Computed values

K₃WN₃ in C2/m | DFT (r2SCAN) | G 14 GPa | elastic modulus 38 GPa
WOBr₄ in I4 | DFT (r2SCAN) | G 6 GPa | elastic modulus 16 GPa
AgC4N3 in Ima2 | r2SCAN+rVV10 | G 4 GPa | elastic modulus 12 GPa
Mg2B2O in R-3m | DFT (LDA) | G 114 GPa | elastic modulus 276 GPa
NaMn₂FeO₆ in C2/m | r2SCAN+U | G 41 GPa | elastic modulus 102 GPa
BeSiP₂ in Pca2₁ | DFT (r2SCAN) | G 76 GPa | elastic modulus 181 GPa
Lu2Br5Cl in Pnc2 | DFT (r2SCAN) | G 9.3 GPa | elastic modulus 22.8 GPa
YMoB₄ in Pbam | r2SCAN+rVV10 | G 202 GPa | elastic modulus 466 GPa